Computed values

Ta₄SeO, two-dimensional structure; SCAN (remark: doubtful); work function: 3.77 eV
MoS2, sheet; DFT-PBEsol; work function: 5.75 eV
WReS₄, two-dimensional structure, +2% uniaxial strain in its plane, at right angles to a shortest lattice vector; PBE+rVV10L; work function: 4.43 eV
GeSSe, two-dimensional structure, -1.2% uniaxial strain in its plane, at right angles to a shortest lattice vector; DFT (LDA) (remark: doubtful); work function: 5.53 eV
Hg2Ga2SSe3, sheet; DFT-HSE06 (remark: doubtful: this k-mesh is coarse for a metal); work function: 6.34 eV
TaTe₂, two-dimensional structure; revPBE; work function: 4.33 eV
SnZrS₂Te₂, two-dimensional structure, -0.75% biaxial strain in its plane; DFT-r2SCAN (remark: doubtful); work function: 5.13 eV
ordered TiS₀.₅Se₁.₅, two-dimensional structure; DFT-HSE06 (remark: doubtful: this k-mesh is coarse for a metal); work function: 5.09 eV
CrNbSe₄, two-dimensional structure, +1.2% biaxial strain in its plane; PW91 (remark: doubtful); work function: 5.43 eV
CuO, sheet; DFT-PBEsol; work function: 5.00 eV
NaTa₂S₄, two-dimensional structure; PBE+SOC; work function: 5.68 eV
VSe2, sheet; PBE+rVV10L; work function: 5.02 eV